Simulation summary

1. 3C-SiC (space group F-43m), Ni on Si's site, 3C polytype, charge +1, spin 1/2, about C3v symmetry, nucleus: Ni with 4 C at 1.92 to 1.93 Å, part of the defect and with the most spin: DD-PBE0 on HSE06 geometries (remark: transition-metal guests' couplings missed their lab check; much of the isotropic part may be the PAW potential's error; the orbital term is left out, and may be large) isotropic ⁶¹Ni hyperfine coupling a 27.7 MHz
2. zinc-blende boron nitride, Ni(B), charge 0, spin 3/2, about Td symmetry, nucleus: Ni with 4 N at 1.79 Å, part of the defect and with the most spin: PBEsol on HSE06 geometries (remark: transition-metal guests' couplings missed their lab check; much of the isotropic part may be the PAW potential's error; the orbital term is left out, and may be large) isotropic ⁶¹Ni hyperfine coupling a 30.5 MHz